Simulation summary

cubic indium phosphide (F-43m), O interstitial defect, q = 0, point group C1, approximately Cs
functional: PBEsol at r²SCAN's lattice
remark: the defect has a further local mode, which wasn't calculated
O-P bond distance at the defect in the 64-site cell with one k-point: 1.592 angstrom